{"formula": "Pd5Ni7", "sg": "C2/m", "case": "(100) surface, 17.5 Å film", "xc": "MACE-MPA-0 (machine-learned potential)", "E_surf [J/m²]": 1.80}
{"formula": "orthorhombic Ba2CuO3", "sg": "No. 71", "case": "O-site As (AsO) (next to 2 Cu), 1 in 15", "xc": "HSE06", "remark": "doubtful: the cells may differ in a second way, such as a distortion that only some of them made, so their differences needn't come from the stated change", "ΔE_sub [eV]": 3.84}
{"formula": "monoclinic ScTaO4", "sg": "No. 10", "case": "two-dimensional (2D) nanosheet, 3 layers", "xc": "rVV10", "optical absorption of the free-standing film at λ = 589 nm [%]": 0.000, "optical absorption of the free-standing film at λ = 193 nm [%]": 17.01}
{"formula": "cubic AlN", "sg": "No. 225", "xc": "HSE06", "computed largest spacing between adjacent energy levels near the Fermi level [eV]": 6.080, "computed energy separation between the highest filled and lowest empty states [eV]": 6.080, "measured": "AlN (phase not stated): band gap 6.2 eV (extrapolated to 0 K, Varshni fit)"}
{"formula": "monoclinic Zn2SiF8", "sg": "No. 12", "xc": "r²SCAN", "mean bond length at the Zn site for 6-fold coordination [Å]": 2.054}
{"formula": "monoclinic Cd8SO4SeTe2", "sg": "No. 6", "xc": "r²SCAN", "mean bond length at the S site for 4-fold coordination [Å]": 2.538, "mean bond length at the O site for 4-fold coordination [Å]": 2.265}
{"formula": "Ga2Al3PSb2As2", "sg": "C2", "xc": "HSE06", "mean bond length at the As site for 4-fold coordination [Å]": 2.464, "mean bond length at the Sb site for 4-fold coordination [Å]": 2.629}
{"formula": "TaAu5", "sg": "P4/mmm", "case": "(110) surface, 8.2 Å film", "xc": "r²SCAN", "electronic density of states near the Fermi level (within about 0.2 eV) [states/eV per atom]": 0.532}
{"formula": "Ti4VGe3", "sg": "I4/mcm", "case": "(101) surface, 6.6 Å film", "xc": "HSE12s", "remark": "doubtful: it includes the strain energy of another functional's geometry", "E_surf [J/m²]": 2.11}
{"formula": "trigonal LaAlSi2 (11-20) surface", "sg": "No. 164", "case": "8.3 Å film", "xc": "r²SCAN+SOC", "vacuum work function [eV]": 3.47}
{"formula": "monoclinic HfZrMnSi2", "sg": "No. 12", "xc": "PET-OMat-S (machine-learned potential)", "Voigt–Reuss–Hill shear modulus [GPa]": 85.56, "polycrystalline Young's modulus (Hill) [GPa]": 216.4, "Poisson's ratio from the Hill-averaged bulk and shear moduli": 0.265, "longitudinal acoustic velocity (polycrystalline average) [km/s]": 5.838, "polycrystalline transverse sound velocity [km/s]": 3.302, "Debye temperature ΘD from the average sound velocity [K]": 432.8}
{"formula": "cubic Pd2ZnIn (110) surface", "sg": "No. 225", "case": "4.4 Å film", "xc": "MACE-MPA-0 (machine-learned potential)", "E_surf [J/m²]": 0.85}
{"formula": "tetragonal RuCo2AlC", "sg": "No. 123", "case": "C-site Ge (GeC), 16.7% Ge", "xc": "HSE06", "electronic density of states near the Fermi level (within about 0.4 eV) [states/eV per atom]": 0.236, "spin polarization near EF [%]": 14.74, "M_tot per cell [μ_B]": 12.2, "maximum local spin moment [μ_B]": 1.598}
{"formula": "Hf2Ni12P7", "sg": "P-6", "case": "Ti substituting for Hf (15-fold site), 1 in 4", "xc": "r²SCAN", "lattice constant a [Å]": 8.926, "c-axis length [Å]": 3.531, "avg. dopant–NN distance (15 neighbors) [Å]": 2.844, "relative change in volume per atom [%]": -0.593}
{"formula": "orthorhombic Al7As4Sb3", "sg": "No. 44", "case": "neutral antisite Al on the As sublattice (AlAs) (site 2 of 2), 28-atom cell, from the pure elements", "xc": "SOGGA", "remark": "doubtful", "E_form [eV]": 3.30}
{"formula": "triclinic Ta2Mo9 (100) surface", "sg": "No. 2", "case": "15.5 Å film", "xc": "HISS+SOC", "electronic density of states near the Fermi level (within about 0.2 eV) [states/eV per atom]": 0.513}
{"formula": "PtIn4", "sg": "P4/nbm", "case": "(101) surface, 6.4 Å film", "xc": "r²SCAN", "remark": "doubtful: it includes the strain energy of another functional's geometry", "E_surf [J/m²]": 0.67}
{"formula": "monoclinic K2NaBP2", "sg": "No. 12", "case": "neutral K-site vacancy (VK) (8-fold site), 36-atom cell", "xc": "PBEsol", "remark": "doubtful", "M_tot per cell [μ_B]": 0.245, "maximum local spin moment [μ_B]": 0.013}
{"formula": "monoclinic Ti3Nb2Ru5 (110) surface", "sg": "No. 10", "case": "8.4 Å film", "xc": "r²SCAN", "electronic density of states near the Fermi level (within about 0.2 eV) [states/eV per atom]": 0.635}
{"formula": "tetragonal GeSe2", "sg": "No. 122", "case": "Ge-site Pt (PtGe), 1 in 16", "xc": "r²SCAN+D3(BJ)-ATM", "M_tot per cell [μ_B]": 2, "maximum local spin moment [μ_B]": 0.504}
{"formula": "BaFeSi3", "case": "thin film exposing the (100) face, about 8 Å thick (on the ordered crystal's own axes)", "xc": "LDA", "net magnetization [Bohr magnetons per atom]": 0.19}
{"formula": "Hf4GeSi", "sg": "P4/mcc", "case": "(101) surface, 6.1 Å film", "xc": "PET-OMat-S (machine-learned potential)", "E_surf [J/m²]": 1.99}
{"formula": "tetragonal Hf2FeIr2CoGa2", "sg": "No. 115", "xc": "PBEsol+DMFT", "largest persistent d-electron local moment in the paramagnet [μ_B]": 0.671, "largest instantaneous d-shell moment m_inst [μ_B]": 1.730}
{"formula": "BaNbRhO6", "sg": "P312", "xc": "PBEsol", "Voigt–Reuss–Hill shear modulus [GPa]": 32.01, "polycrystalline Young's modulus (Hill) [GPa]": 86.15, "elastic stiffness c11 [GPa]": 176.7, "elastic stiffness c12 [GPa]": 97.41, "elastic stiffness c13 [GPa]": 61.21, "elastic stiffness c33 [GPa]": 100.3}
{"formula": "CaNiCN", "sg": "P4/nmm", "case": "B substituting for N, 1 in 8", "xc": "MS1", "electronic density of states near the Fermi level (within about 0.4 eV) [states/eV per atom]": 0.316}
{"formula": "orthorhombic Ba2Cu3O5 (100) surface", "sg": "No. 65", "case": "5.9 Å film", "xc": "MACE-MPA-0 (machine-learned potential)", "E_surf [J/m²]": 0.63}
{"formula": "monoclinic WMoS2Te2", "sg": "No. 6", "case": "two-dimensional (2D) nanosheet, 1 layer", "xc": "LDA", "computed minimum direct energy gap [eV]": 1.453}
{"formula": "trigonal GaAl3As3Sb (11-20) surface", "sg": "No. 156", "case": "6.1 Å film", "xc": "PBEsol", "electron affinity [eV]": 4.59}
{"formula": "C15 NbCr2", "case": "Cr-site Ru (RuCr), 1 in 16", "xc": "r²SCAN", "lattice constant a [Å]": 6.930, "avg. dopant–NN distance (6 neighbors) [Å]": 2.507, "relative change in volume per atom [%]": 0.712}
{"formula": "SrGeF", "case": "(11-20) film, about 8 Å thick (on the ordered crystal's own axes)", "xc": "HSEsol", "computed energy band gap [eV]": 0.70}
{"formula": "hexagonal ZrAuGa (11-20) surface", "sg": "No. 187", "case": "4.3 Å film", "xc": "r²SCAN", "electronic density of states near the Fermi level (within about 0.2 eV) [states/eV per atom]": 1.209}
{"formula": "orthorhombic WSSe", "sg": "No. 51", "case": "two-dimensional (2D) nanosheet, 1 layer", "xc": "rVV10", "VBM depth below vacuum [eV]": 5.48}